Simulation summary

According to HISS + transition-state theory with r2SCAN prefactors, an O vacancy occupied by two H in amorphous In-Zn oxide with In:Zn = 1:2 (mean of the values at the individual sites) (remark: a learned potential made the glass; not checked against measurements; a larger cell would probably lower r2SCAN's barrier at some sites) has a log10 of the lowest-barrier reaction rate (per second) from two H on metals to one H on metal and a hydroxyl at 100 °C in charge state 0 of -4.1, a log10 of the lowest-barrier reaction rate (per second) from two H on metals to one H on metal and a hydroxyl at 250 °C in charge state 0 of 0.7 and a log10 of the lowest-barrier reaction rate (per second) from two H on metals to one H on metal and a hydroxyl at 400 °C in charge state 0 of 3.5.
According to harmonic transition-state theory on RPBE//rev-vdW-DF2, the reaction Al(N(CH3)2)* → Al* + N(CH3)2* on Al-terminated γ-TiAl(110) has a log10(kf/s⁻¹) at 200 °C of 4.0, a log10(kf/s⁻¹) at 300 °C of 5.7, a log10(kf/s⁻¹) at 400 °C of 7.0 and a log10 of the reverse reaction rate per site in s⁻¹ at unit coverages and 300 °C of 10.0.
According to r2SCAN+rVV10 with HSE06 band edges, Ta at the Cd position in wurtzite CdSe (remark: spin-orbit coupling matters here, and is left out; less sure for a partly filled d or f shell) has a (2+/+) CTL above the VBM of 1.05 eV and a (2+/+) CTL below the CBM of 0.53 eV.
According to rev-vdW-DF2, MoF5 adsorbed on Mo/Si-terminated tetragonal MoSi2(110) (remark: this method missed its lab check on binding energies) has a Gibbs free energy change on adsorption (harmonic) at 200 °C and 10 Pa of -2.02 eV, a Gibbs free energy change on adsorption (harmonic) at 300 °C and 10 Pa of -1.72 eV and a Gibbs free energy change on adsorption (harmonic) at 400 °C and 10 Pa of -1.43 eV.
According to r2SCAN+rVV10, the reaction O-H* + WF6 → O-WF5* + HF at a full inhibitor layer of bis(dimethylamino)dimethylsilane (bound by SiMe2(NMe2)2 + H* → SiC4H12N* + C2H7N; 2.1 per nm²), less one molecule per cell, on amorphous SiO2 with 4.1×10¹⁴ OH/cm² (1.45 nm² supercell) (remark: not checked against measurements; one patch of a glass that a learned potential made; the reference layer relaxed to a lower form; the slab has a lower form) has a ΔETS (vs. separated reactants) of 0.41 eV, an activation barrier relative to the adsorbed state of 0.86 eV, an inhibitor-induced shift in transition-state energy (inhibited minus uninhibited surface, each at its best site) of 0.45 eV, an energy of the adsorbed products relative to the separated reactants of 0.15 eV and a reaction energy from the separated reactants to the separated products of 0.41 eV.
According to r2SCAN+rVV10, W(CO)6 adsorbed on amorphous InGaZnO4 with 6.9 OH per nm² (coverage 0.86 per nm², intact) (remark: one small patch, and a learned potential made the glass; the surface is metastable, as it has a lower form) has a Bader charge on the adsorbate (net, positive for electron loss) of -0.03 e and an adsorption-induced vacuum level shift of 0.19 eV.
At the r2SCAN+rVV10 level, SiPh(OMe)3 adsorbed on Si(100)-(2×1), with one Cl on each dimer atom (molecular adsorbate, areal density 0.42 nm⁻²) shows a Bader charge on the adsorbate (net, positive for electron loss) of 0.02 e and an adsorption-induced vacuum level shift of -0.22 eV.
At the r2SCAN meta-GGA level, an interstitial N at the Σ5 symmetric tilt grain boundary (310)[001] in Al3Sc with the L12 (Cu3Au) structure (most stable interstitial segregation site, A = 1.06 nm² per solute atom) (remark: not checked against measurements) shows a ΔE_seg (bulk interstitial reference in Al3Sc, negative = segregation favored) of -1.18 eV.
According to scalar-relativistic MP2, an isolated neutral Li–Ne atom pair (b = 0 trajectory on the lowest electronic state found, as a function of relative translational energy) (remark: not checked against measurements) has a minimum internuclear distance at a collision energy of 1 eV of 1.466 Å, a minimum internuclear distance at a collision energy of 3 eV of 1.230 Å, a minimum internuclear distance at a collision energy of 10 eV of 0.991 Å, a minimum internuclear distance at a collision energy of 30 eV of 0.777 Å, a minimum internuclear distance at a collision energy of 100 eV of 0.527 Å and a minimum internuclear distance at a collision energy of 300 eV of 0.3118 Å.
According to rev-vdW-DF2, Mo(C6H6)2 on TiN(111) with the next N layer replaced by a full layer of O (molecular adsorbate, areal density 1.08 nm⁻²) (remark: not checked against measurements; an idealized termination) has an electronic adsorption energy ΔE_ads, exothermic negative of -1.31 eV.
According to ωB97M-V//ωB97X-D3(BJ), OAc⁻ formation from Al(OAc)3 by gas-phase DEA with loss of neutral Al(OAc)2 (remark: not checked against measurements) has a 0 K thermochemical limit for the reaction of 2.97 eV.
At the r2SCAN+rVV10//rev-vdW-DF2 level, the reaction cyclo[CCCH2CH2CCHCH2CH]* → cyclo[CCCH2CHCCHCH2CH]* + H* on Ir(111) (remark: not checked against measurements) shows an energy of reaction with all species adsorbed separately of 0.03 eV.
At the r2SCAN ΔSCF on r2SCAN+rVV10 geometries level, a Mo atom (bonded to 5 Cl, and to O of the surface) of intact adsorbed MoCl5 on O-precovered Ru(0001) (0.25 ML, hcp sites, 2×2) (adsorbed at a surface density of 0.99 × 10¹⁴ per cm²) (remark: its lab check passed, but had no case like this; its calibration, in a metal, may not carry over; at best metastable, as a reacted form is lower; about the mean of a spin-split line; less sure for a transition metal in a compound) shows a Mo 3d5/2 BE (vs. EF, one-point calibration to experiment) of 228.67 eV.
According to r2SCAN on HSE06 geometries, Fe at the Ti position in rutile TiO2 (P42/mnm) (charge +1, spin 3/2, about C2v symmetry, nucleus: O with 1 Fe at 1.77 Å and 2 Ti at 2.11 Å, 1.77 Å from the atom with the most spin) (remark: this charge is never the stable one; the ground state is unsure) has a quadrupolar coupling constant χ of oxygen-17 of -7.13 MHz and an atomic spin population (Voronoi partitioning) of 0.122 electrons.
According to r2SCAN+rVV10, Y-doped polar orthorhombic Hf0.5Zr0.5O2 (Pca2₁) with Y on 12.5% of cation sites and charge-compensating vacancies on 3.12% of O sites ((001) film, +2% biaxial strain, one Hf14Zr14Y4O62 SQS) has a density of 7.561 g cm⁻³ and an effective infrared-active mode frequency of 273 1/cm.
According to r2SCAN+rVV10, an isolated slab of 12 cation layers cleaved from bulk α-Al2O3 (corundum, R-3c) along the (10-10) plane (Miller indices refer to a 4.8 × 4.8 × 13.0 Å cell, 2 O per 62 Å² cell on each surface replaced by 2 F each) (remark: not checked against measurements) has a surface stress along the 4.75 Å cell edge (tensile positive) of -0.30 N/m, a surface stress perpendicular to the 4.75 Å cell edge (tensile positive) of 1.50 N/m and an abs. shear surface stress (along the 4.75 Å cell axis) of 0.28 N/m.
According to r2SCAN+rVV10, the reaction O-H* + Hf(MeCp)2Me2 → O-Hf(MeCp)Me2* + MeCpH (Hf(MeCp)2Me2 = dimethylbis(methylcyclopentadienyl)hafnium) at a full inhibitor layer of butanethiol (bound by BuSH + OH* → C4H9S* + H2O; 3.3 per nm²), less one molecule per cell, on amorphous HfO2 with 6.7×10¹⁴ OH/cm² (1.19 nm² supercell) (remark: an unconfirmed saddle; one patch of a glass that a learned potential made) has a QTAIM charge of the reacting O atom at the transition state of -1.28 e, a QTAIM charge of the reacting H atom at the transition state of 0.41 e, a QTAIM charge of the reacting Hf atom at the transition state of 2.32 e and a QTAIM charge of the reacting C atom at the transition state of -0.19 e.
According to PBE0-D3(BJ)//ωB97X-D3(BJ), gaseous AlH2Br (name: bromodihydridoaluminium) has an ionization energy without geometry relaxation of 10.46 eV and an adiabatic ionisation energy of 10.22 eV.
At the LAK on r2SCAN geometries level, monoclinic β-Ga2O3 (C2/m) with 4.17% of the Ga atoms replaced by Nb (1.6×10²¹ cm⁻³) (r2SCAN cell dimensions of the dopant-free crystal, periodic neutral dopants on 6-coordinate sites with O ligands, local point group m, spin-orbit effects excluded) (remark: the same calculation in HSE06 missed its lab check; dopant states pin the Fermi level, so the carrier count is an estimate) shows a Burstein–Moss shift of the undoped host at the same electron concentration in the rigid-band approximation of 0.633 eV, a Drude effective mass of the dopant-free host with as many conduction electrons, modelled with rigid bands of 0.362 m₀ and a bare plasma energy for the same number of electrons in the rigid bands of the undoped host of 1.23 eV.
According to r2SCAN meta-GGA, an O atom (bonded to 3 In and 1 Ga at 2.00 to 2.30 Å) in amorphous oxide with a metal composition of In:Ga:Zn = 10:1:1 (quenched structure 3, no defects) (remark: such values missed their lab check; a learned potential made the glass; the sign means little, as η is near 1) has a ¹⁷O NMR quadrupolar coupling parameter C_Q of 0.89 MHz and a quadrupole asymmetry parameter η of 0.97.
At the PBE0-D3(BJ)//ωB97X-D3(BJ) level, the gas-phase dissociative electron attachment e⁻ + AlH2(iBu) → AlH2 + iBu⁻ (remark: not checked against measurements) shows a 0 K thermochemical limit for the reaction of 3.22 eV.
At the HSE06 hybrid DFT level, interstitial H near the interface of Al2O3 on As-terminated In0.5Ga0.5As(001) (5.0 Å into the amorphous Al2O3 from interface 1, the upper As-terminated (001) face of In0.5Ga0.5As against Al2O3, bonded to 1 O at charge +1, bonded to 2 Al at charge -1) (remark: one site in one model) shows an integrated spin density in charge state +1 of 0.00 Bohr magnetons, a distance from the H atom to its nearest bonded neighbor, O, in the +1 charge state of 0.963 Å and a Q(H) from IAO analysis, charge state +1 of 0.39 e.
According to CCSD(T)//ωB97X-D3(BJ), the gas-phase dissociative ionization e⁻ + InMe2(NMe2) → InMe2 + NMe2⁺ + 2 e⁻ (remark: not checked against measurements; a ground state's spin is unsure; the ion is taken intact, though it has a lower isomer) has a 0 K thermochemical limit for the reaction of 11.75 eV.
At the LAK + Landauer transport level, interstitial F at the 52.2° Σ75 asymmetric GB in bcc Mo with (3 -4 0)/(2 -11 10) planes (site ranked 41 of 129 by stability with a machine-learned interatomic potential (1 = most stable), 0.67 solute atoms/nm²) (remark: the same calculation in r2SCAN missed its lab check on pure metals' clean boundaries; it moved off that site as it relaxed) shows a change in specific resistance relative to the clean grain boundary of 0.033 fΩ m², a RA product of 1.03 fΩ m², an electron reflection coefficient R (mean), (3 -4 0) side incidence of 54.3 %, an electron reflection coefficient R (mean), (2 -11 10) side incidence of 53.6 % and a Landauer conductance divided by cross-sectional area of 0.5230 ×10¹⁵ S/m².
According to ωB97X-D3(BJ), the product complex of the gas-phase reaction Al(CH3CH(CH3)O)(CH3)2 + B(OH)(OSiH3)2 → Al(OB(OSiH3)2)(CH3)2 + CH3CH(CH3)OH (singlet; second reactant: a molecular model of boron's hydroxyl; surface modeled: silica) has a r_Al–O (bond cleaved in the reaction) of 1.95 Å, a Mayer bond order of the Al–O bond broken in the reaction of 0.52, a r_H–O (bond cleaved in the reaction) of 2.52 Å, a Mayer bond order of the H–O bond broken in the reaction of 0.00, an Al-O internuclear distance for the bond formed in going from reactants to products of 1.77 Å and a Mayer bond order of the Al–O bond formed in the reaction of 0.89.
According to optB88-vdW//rev-vdW-DF2, the elementary step NH3* + I* → NH2* + HI* on Hf/N-terminated HfN(100) (remark: the same calculation in rev-vdW-DF2 missed its lab check; the program warned about an electronic state; a lower path, on which other bonds change too, may exist; freeing the products takes more than this barrier; a lower minimum lies just before the saddle; probably too high; only an estimate, as no saddle converged; a reactant or product has no intact minimum) has an activation energy relative to the separately adsorbed reactants of 2.01 eV.
At the ωB97M-V//ωB97X-D3(BJ) level, loss of NH2⁺ from gaseous BF2(NH2)⁺ to leave neutral BF2 (remark: not checked against measurements) shows a dissociation energy (T = 0 K) of 6.06 eV.
At the HSE06 hybrid DFT level, SnAuNa (Pnma) (structure optimized with r2SCAN, axes chosen so that c > a > b) shows a Sharvin conductance per unit area through the (001) plane of 0.302 ×10¹⁵ S/m², a Sharvin conductance per unit area through the (100) plane of 0.224 ×10¹⁵ S/m², a Sharvin conductance per unit area through the (010) plane of 0.344 ×10¹⁵ S/m², a Sharvin conductance per unit area through the (110) plane of 0.313 ×10¹⁵ S/m², a Sharvin conductance per unit area through the (101) plane of 0.279 ×10¹⁵ S/m² and a Sharvin conductance per unit area through the (011) plane of 0.339 ×10¹⁵ S/m².
At the r2SCAN+rVV10 level, tetragonal (P42/nmc) ZrO2 with Gd on 6.25% of the cation sites and compensating vacancies on 1.56% of the O sites (clamped to the polar phase's (001) plane at +1% biaxial strain, in its own lowest orientation, one quasi-random Zr30Gd2O63 cell) shows a mean qB(Gd) of 2.23 e, a mean qB(Zr) of 2.69 e and a mean qB(O) of -1.35 e.
At the RPBE//r2SCAN+rVV10 level, the reaction H2O(g) → O(surface) + H2(g) on aluminum (111) surface, bare before adsorption, with 14.5 × 10¹⁴ O atoms/cm² adsorbed (0.83 nm² surface cell) (remark: r2SCAN+rVV10 missed its lab check) shows an average reaction energy from zero to this coverage of -1.90 eV.
According to HISS, interstitial oxygen in amorphous indium gallium zinc oxide (In:Ga:Zn = 5:1:3) (at a site where it rests at charge 0 as a peroxide ion, with O bonded to Zn at 2.02 Å, Zn at 2.10 Å, In at 2.23 Å, and O bonded to Zn at 2.00 Å, In at 2.31 Å) (remark: a learned potential made the glass; not checked against measurements, and a related check on crystals missed; a single hole may be bound too weakly; one site in one model) has a (0/-) CTL below the CBM of 1.04 eV, a (-/2-) CTL below the CBM of 1.48 eV, a (0/-) CTL above the VBM of 2.01 eV and a (-/2-) CTL above the VBM of 1.56 eV.
According to rev-vdW-DF2//r2SCAN+rVV10, the reaction N-SiH(NMe2)2* + H → N-Si(NMe2)2* + H2 (hydrogen abstraction by a radical; following N-H* + SiH(NMe2)3 → N-SiH(NMe2)2* + HNMe2; the grafted Si is bonded to one NH of the surface) on β-Si3N4(0001) substrate with reactive-site densities of 6.0 NH2/nm² and 6.0 NH/nm² (1.50 nm² surface cell) (remark: not checked against measurements; no saddle was found) has an overall kinetic barrier for reaction and desorption (largest cumulative climb between any state and a later one) of 0.05 eV.